Formula, System, Functional, Remark, Energy of the transition state relative to the gas-phase reactant [eV]
the reaction (CH3)2NNH2* → CH3N(CH2)NH2* + H* on Ir(111) precovered with 1.9 (EtCp) per nm², 1.61 nm² cell, rev-vdW-DF2, this method missed its lab check on clean surfaces' barriers; any barrier to entering the layer is left out, -0.51